First-principles data

B19 PtTi [Pmma], zirconium at the titanium position, x_Zr = 25% | DFT (PBEsol) | density of states within about 0.4 eV of the Fermi energy 0.957 states/eV per atom
In$_3$Sr$_7$O$_2$ [P2/m], tin at the indium position (next to 2 In and 10 Sr), 1 out of 6 | DFT-LDA | density of states within about 0.4 eV of the Fermi energy 0.401 states/eV per atom
Zn$_3$AgAu$_4$Sr$_2$ [C222] | r2SCAN meta-GGA | density of states within about 0.4 eV of the Fermi energy 0.365 states/eV per atom
W$_3$O$_8$ [P2/c] | MS0 | density of states within about 0.4 eV of the Fermi energy 0.410 states/eV per atom
L12 Ni$_3$Ge [Pm-3m] | DFT-LDA (remark: doubtful: the average over energy may be far from the value at the Fermi level itself, and can even change the other way) | density of states within about 0.4 eV of the Fermi energy 0.650 states/eV per atom
rock-salt LaS [Fm-3m] | r2SCAN meta-GGA | density of states within about 0.4 eV of the Fermi energy 0.545 states/eV per atom
HgAgF$_6$ [P-1] | DFT (PBEsol) | density of states within about 0.4 eV of the Fermi energy 0.255 states/eV per atom
Ti3Mn2 [P4/mmm], Cd substituting for Mn (site 1 of 2), 1 in 16 | BEEF-vdW | density of states within about 0.4 eV of the Fermi energy 1.166 states/eV per atom | electron spin polarization in an energy window around E$_F$ -16.99 % | total magnetization of the cell 3.535 Bohr magnetons | largest local magnetic moment (spin contribution) 0.741 Bohr magnetons